Computed values

DD-r²SCANH predicts that triclinic AgSnCl3 [P1] has a computed electronic band gap of 4.73 eV.
DFT-r2SCAN predicts that LiSr2AgP2 [Amm2] has an enthalpy of formation of -1.02 eV per atom.
DFT (LDA) gives tetragonal Mn2NiAl3 [P4/mmm] a magnetization M of 0.65 Bohr magnetons per atom.
EV93 predicts that C2HgN2 [I-42d] (+1.5% shear strain between [110] and [001]) has a directional harmonic mean hole mass ⟨1/mh*⟩⁻¹ of 2.607 m₀.